Calculated properties

[r2SCAN+rVV10] AbC BcA-stacked ZrSSe/HfSe2 heterobilayer with ZrSSe on top, ordered S-Zr-Se from the bottom, registry given bottom first, anions in caps, strained to a shared lattice constant a (remark: not checked against measurements): valence band maximum relative to the vacuum above (at Γ) = -5.993 eV, share of the valence band maximum on layer 1 from the bottom = 99 %, share of the valence band maximum on layer 2 from the bottom = 1 %, conduction band minimum relative to the vacuum above (at M) = -5.278 eV, share of the conduction band minimum on layer 1 from the bottom = 28 %, share of the conduction band minimum on layer 2 from the bottom = 72 %
[HSE06 on r2SCAN+rVV10 geometries] 3R-like MoSi2N4 homobilayer with the stacking sequence AbBcBbA BcCaCcB, P = 1 GPa along the layer normal, ABC notation starting at the bottom, uppercase for anion sites (remark: not checked against measurements): valence band maximum relative to the vacuum above (at Γ) = -5.684 eV, share of the valence band maximum on layer 1 from the bottom = 93 %, share of the valence band maximum on layer 2 from the bottom = 7 %, conduction band minimum relative to the vacuum above (at K) = -3.483 eV, share of the conduction band minimum on layer 1 from the bottom = 0.00 %, share of the conduction band minimum on layer 2 from the bottom = 100 %
[r2SCAN+rVV10] AcBbA BcCaB-stacked bilayer Al2Te3 (α-In2Se3 structure) with the tetrahedral sides facing each other, stacking sequence read from the bottom up, capital letters denote anions (remark: not checked against measurements): valence band maximum relative to the vacuum above (at 0.26 of the way from Γ to M) = -5.855 eV, share of the valence band maximum on layer 1 from the bottom = 1 %, share of the valence band maximum on layer 2 from the bottom = 99 %, conduction band minimum relative to the vacuum above (at 0.91 of the way from Γ to M) = -4.805 eV, share of the conduction band minimum on layer 1 from the bottom = 57 %, share of the conduction band minimum on layer 2 from the bottom = 43 %
[LDA] an α-In2Se3-type monolayer of Al2Se2Te (Se-Al-Se-Al-Te from the bottom), relaxed from a polar start, fourfold metal below and sixfold above (remark: not checked against measurements): valence band maximum relative to the vacuum above = -5.250 eV, conduction band minimum relative to the vacuum above = -5.060 eV
[LDA] SnS-type SnSiSeTe monolayer in which Si and Te sit on the upper side and Sn and Se on the lower side, structure relaxed starting from a polar configuration (remark: not checked against measurements; another form is lower than the polar one): valence band maximum relative to the vacuum above = -4.270 eV, conduction band minimum relative to the vacuum above = -4.002 eV
[HSE06 on r2SCAN+rVV10 geometries] monolayer HfS2 supported by a polar CuGaP2Se6 monolayer, √3×√3 overlayer rotated by 30° on a 1×1 polar layer strained to match it, the polar layer's out-of-plane polarization pointing away from HfS2, which sits on the face lacking Cu (remark: not checked against measurements): valence band maximum relative to the vacuum above (at Γ in the supercell's folded zone) = -6.344 eV, share of the valence band maximum on layer 1 from the bottom = 100 %, share of the valence band maximum on layer 2 from the bottom = 0.00 %, conduction band minimum relative to the vacuum above (at M in the supercell's folded zone) = -4.940 eV, share of the conduction band minimum on layer 1 from the bottom = 1 %, share of the conduction band minimum on layer 2 from the bottom = 99 %
[rev-vdW-DF2 with spin-orbit coupling] a bilayer of SnSSe (Se-Sn-S from the bottom) on HfSe2 in AbC BcA stacking, sites lettered from the bottom, anions in capitals, strained to a common lattice (remark: not checked against measurements): valence band maximum relative to the vacuum above (at Γ) = -5.934 eV, share of the valence band maximum on layer 1 from the bottom = 98 %, share of the valence band maximum on layer 2 from the bottom = 2 %, conduction band minimum relative to the vacuum above (at M) = -5.751 eV, share of the conduction band minimum on layer 1 from the bottom = 45 %, share of the conduction band minimum on layer 2 from the bottom = 55 %
[r2SCAN+rVV10] bilayer of BiTeCl (Te-Bi-Cl from the bottom) in AbC BcA stacking, stacking sequence read from the bottom up, capital letters denote anions (remark: not checked against measurements): valence band maximum relative to the vacuum above (at 0.24 of the way from Γ to K) = -7.103 eV, share of the valence band maximum on layer 1 from the bottom = 5 %, share of the valence band maximum on layer 2 from the bottom = 95 %, conduction band minimum relative to the vacuum above (at Γ) = -5.837 eV, share of the conduction band minimum on layer 1 from the bottom = 94 %, share of the conduction band minimum on layer 2 from the bottom = 6 %
[HSE06 on r2SCAN+rVV10 geometries] a parallel bilayer of CdI2-type PbBr2 in AbC AbC stacking, sites lettered from the bottom, anions in capitals (remark: not checked against measurements): valence band maximum relative to the vacuum above (at K) = -7.505 eV, share of the valence band maximum on layer 1 from the bottom = 50 %, share of the valence band maximum on layer 2 from the bottom = 50 %, conduction band minimum relative to the vacuum above (at Γ) = -4.006 eV, share of the conduction band minimum on layer 1 from the bottom = 50 %, share of the conduction band minimum on layer 2 from the bottom = 50 %
[r2SCAN+rVV10] 1L Al2SeTe2 (α-In2Se3 prototype, bottom→top Te-Al-Se-Al-Te), relaxation started from the polar configuration with the tetrahedral metal site below the octahedral one (remark: not checked against measurements): valence band maximum relative to the vacuum above (at Γ) = -5.898 eV, conduction band minimum relative to the vacuum above (at 0.96 of the way from Γ to M) = -4.468 eV
[rev-vdW-DF2 with spin-orbit coupling] single-layer GaSe-structured AlS atop a polar single layer of α-In2Se3-structured Ga2S3, (1×1)/(1×1) supercell, polar-layer lattice strained to fit, out-of-plane dipole of the polar layer away from the GaSe-type AlS on its sixfold side (remark: not checked against measurements): valence band maximum relative to the vacuum above (at 0.37 of the way from Γ to K) = -6.336 eV, share of the valence band maximum on layer 1 from the bottom = 9 %, share of the valence band maximum on layer 2 from the bottom = 91 %, conduction band minimum relative to the vacuum above (at M) = -5.096 eV, share of the conduction band minimum on layer 1 from the bottom = 98 %, share of the conduction band minimum on layer 2 from the bottom = 2 %
[rev-vdW-DF2] single-layer GaS stacked on polar single-layer Ga2Te3 with the α-In2Se3 structure, (2×2)/(√3×√3)R30° supercell, polar layer strained to match, polarization pointing away from GaS on its octahedral side (remark: not checked against measurements): valence band maximum relative to the vacuum above = -5.313 eV, conduction band minimum relative to the vacuum above = -5.112 eV
[optB86b-vdW] AbbA BccB-stacked parallel GaSe bilayer, P = 8 GPa along the layer normal, ABC notation starting at the bottom, uppercase for anion sites (remark: not checked against measurements): valence band maximum relative to the vacuum above = -5.274 eV, conduction band minimum relative to the vacuum above = -4.217 eV
[r2SCAN+rVV10] HfSSe (Se-Hf-S from the bottom) on HfS2 bilayer in AbC AbC stacking, registry given bottom first, anions in caps, strained to a shared lattice constant a (remark: not checked against measurements): valence band maximum relative to the vacuum above (at Γ) = -6.054 eV, share of the valence band maximum on layer 1 from the bottom = 0.00 %, share of the valence band maximum on layer 2 from the bottom = 100 %, conduction band minimum relative to the vacuum above (at M) = -5.075 eV, share of the conduction band minimum on layer 1 from the bottom = 74 %, share of the conduction band minimum on layer 2 from the bottom = 26 %
[r2SCAN+rVV10] monolayer SnS2 supported by a polar CuBiP2S6 monolayer, √3×√3 SnS2 on the Cu side of the 1×1 polar layer, rotated 30°, polar layer strained to match and polarized toward the interface (remark: not checked against measurements): valence band maximum relative to the vacuum above (at 0.47 of the way from Γ to M in the supercell's folded zone) = -6.110 eV, share of the valence band maximum on layer 1 from the bottom = 99 %, share of the valence band maximum on layer 2 from the bottom = 1 %, conduction band minimum relative to the vacuum above (at M in the supercell's folded zone) = -5.152 eV, share of the conduction band minimum on layer 1 from the bottom = 3 %, share of the conduction band minimum on layer 2 from the bottom = 97 %
[LDA] a bilayer of HfSSe (Se-Hf-S from the bottom) on GaSe in AbbA BaC stacking, sites lettered from the bottom, anions in capitals, strained to a common lattice (remark: not checked against measurements): valence band maximum relative to the vacuum above = -5.837 eV, conduction band minimum relative to the vacuum above = -5.228 eV